Computed values

Crystal & Symmetry & Method & Range-separation parameter [Å⁻¹] \\
\hline
CsZnVO4·H2O & P1 & a fit to the RPA's screening (on r2SCAN's bands) & 1.32 \\